| Compound | Symmetry | Functional | Electronic DOS in a window of about ±0.2 eV centered on the Fermi energy [states/eV per atom] |
|---|---|---|---|
| tetragonal Ti4N5 | I4/m, No. 87 | LAK | 0.229 |